Simulation summary

ordered Hf₀.₅Ti₀.₅N (space group P-6m2) / optB88-vdW / lowest optical phonon at the zone centre (negative if imaginary): 178.6 cm⁻¹
PbSi3C4 (space group Pmm2) / PBEsol / lowest optical phonon at the zone centre (negative if imaginary): 132.7 cm⁻¹